Computed values

Formula; System; Method; Remark; Mean chain tilt from the substrate normal [degrees]
bare wurtzite ZnO(10-10); ordered monolayer of the thiol C6H5F9S (R-SH → RS* + H*, R = 1H,1H,2H,2H-perfluorohexyl, H* on a surface anion), 2.39 molecules per nm², 2 per cell; rev-vdW-DF2; "this kind of calculation missed its lab check; such tilts were far too large"; 62.5